- rutile-based superlattice of TiO₂ and GeO₂ layered parallel to the (001) plane, period of 1 + 1 cation planes, relaxed to zero stress: DFT-LDA (remark: not checked against measurements) formation energy ΔEf with respect to 0.5 TiO₂ + 0.5 GeO₂, both in the rutile structure 12.3 meV per formula unit